Computed values

formula  symmetry  method  remark  result
NiMoCaP2  I-4m2, no. 119  r2SCAN  -  4d-projected electron count per Mo site in the occupied bands 5.7; occupied Mo 4d band center relative to the Fermi level -2.95 eV; 3d-projected electron count per Ni site in the occupied bands 8.9; occupied Ni 3d band center relative to the Fermi level -2.31 eV; 3p-projected electron count per P site in the occupied bands 3.9; occupied P 3p band center relative to the Fermi level -4.33 eV
strontium yttrium tantalate  Fm-3m, no. 225  r2SCAN  -  energy above the convex hull 67 meV atom⁻¹; cohesive energy 6.67 eV/atom; mass per unit volume 6.19 g/cc; formation energy per atom including spin-orbit coupling -3.402 eV/atom
MnSeAt  Pmmn, no. 59  r²SCAN+rVV10  -  ΔH_f -0.58 eV/atom
Tm2TbTl3Se6  C2/m, no. 12  r²SCAN+rVV10 shifted to the HSE06 gap  4f levels left out  calculated absorption onset relative to the band gap 1.30 eV; direct-transition absorption onset at α = 10 × 10⁴ cm⁻¹ 3.40 eV; direct contribution to the absorption coefficient at 589 nm 0.00 per μm; limiting efficiency of a 0.5-micrometre-thick solar cell based on the direct absorption spectrum 3.2 %
SnZnPd4Sc2  R-3m, no. 166  r2SCAN  -  intraband plasma frequency 4.28 eV; rms electron group velocity at E_F 5.82 ×10⁵ m/s; ρ·λ 16.3 ×10⁻¹⁶ Ω m²; minimum plasma frequency 3.52 eV; largest principal plasma frequency 4.61 eV; ρλ product along the best axis 14.1 ×10⁻¹⁶ Ω m²
SnNb3P6O24  R3, no. 146  r2SCAN  -  C15 2.8 GPa
Fe3Ge4  C2/m, no. 12  r2SCAN  -  average QTAIM atomic volume of Fe 11.7 Å3; average QTAIM atomic volume of Ge 17.3 Å3
BiAuPd  I4mm, no. 107  r2SCAN  -  product of resistivity and electron mean free path along the least favourable axis 12.3 ×10⁻¹⁶ Ω m²
SrFeCoP2  I-4m2  r2SCAN  -  partial DOS of Sr 4d states at E_F per eV and Sr atom 0.30; partial DOS of Fe 3d states at E_F per eV and Fe atom 0.55; partial DOS of Co 3d states at E_F per eV and Co atom 0.34; partial DOS of P 3p states at E_F per eV and P atom 0.19
NiRb2Br2Cl2  Cmmm, no. 65  r²SCAN+U+rVV10  -  Ni–Cl nearest-neighbor distance 2.31 angstrom; Ni–Br nearest-neighbor distance 2.45 angstrom; Rb–Cl nearest-neighbor distance 3.31 angstrom
Ni6Pr3Si2  Im-3m, no. 229  r2SCAN  -  wavelength at the reflectance minimum 490 nm; reflectance at the dip 46 %
AuLi2NaO2  Pnnm, no. 58  r2SCAN  -  c-axis hole mass m_h,c 1.9 m₀; effective mass of holes in the b direction 4.8 m₀; effective mass of holes in the a direction 15 m₀